## CoPt$_2$Se$_6$ (C2/m)
r²SCAN+rVV10 results
cell volume per atom: 20.9 Å³/atom